* ordered Ga₀.₇₅Al₀.₂₅P (P4̄3m, No. 215), Ruᵢ center, an ordered alloy: r2SCAN minimum Ru–Al interatomic distance in charge state +2 2.51 Å, minimum Ru–Al interatomic distance in charge state +1 2.49 Å, minimum Ru–Al interatomic distance in charge state 0 2.46 Å